{"formula": "CaCu9Cd2", "case": "thin (100)-oriented layer, ~8 Å thick, outermost Cd replaced by Hg", "xc": "LDA", "calculated bandgap [eV]": 0.00}
{"formula": "tetragonal Hf2ZrPd9", "sg": "P4/mmm", "case": "neutral V_Pd defect (site 4 of 4), periodic cell with 24 atoms", "xc": "PBEsol", "remark": "doubtful: the average over energy may be far from the value at the Fermi level itself, and can even change the other way", "electronic density of states near the Fermi level (within about 0.4 eV) [states/eV per atom]": 0.439}
{"formula": "trigonal YbGd2In3", "sg": "P-3m1", "xc": "HSE06", "calculated bandgap [eV]": 0.00}
{"formula": "MgNi2Sb", "sg": "Fm-3m", "case": "Pb substituting for Sb, 1 in 8", "xc": "r2SCAN", "electronic density of states near the Fermi level (within about 0.4 eV) [states/eV per atom]": 0.440}
{"formula": "Fe3PtNi2", "sg": "P4/mmm", "xc": "LDA", "remark": "doubtful: it includes the strain energy of another functional's geometry", "ΔHf [eV atom⁻¹]": -0.01}
{"formula": "L12 MnNi3", "sg": "Pm-3m", "case": "Sn_Mn defect, Sn doping level: 12.5%", "xc": "PBEsol+DMFT", "maximum dynamically screened moment of a d shell in the paramagnetic state [μ_B]": 3.512, "largest instantaneous d-shell magnetic moment [μ_B]": 3.677}
{"formula": "CrFe2GaC", "sg": "P4/mmm", "xc": "PBEsol+DMFT", "maximum dynamically screened moment of a d shell in the paramagnetic state [μ_B]": 1.287, "largest instantaneous d-shell magnetic moment [μ_B]": 2.346}
{"formula": "tetragonal BaMg6Sn2", "sg": "P4/mmm", "case": "neutral V_Ba defect, 36-site supercell, all Δμ = 0 relative to the elemental phases", "xc": "r2SCAN", "remark": "doubtful", "formation enthalpy [eV]": 3.35}